- reaction Al(hfac)(CH3)* → Al(hfac)* + CH3* on Ru(0001), hfac: hexafluoroacetylacetonate: optB88-vdW//rev-vdW-DF2 (remark: this method puts whole depositions too far uphill) ΔE_rxn (species adsorbed separately) 0.29 eV
- surface reaction CHCHO_ads → C₂H₂_ads + O_ads on single-crystal Mo(321): r2SCAN+rVV10//rev-vdW-DF2 (remark: not checked against measurements) ΔE_rxn (species adsorbed separately) -2.00 eV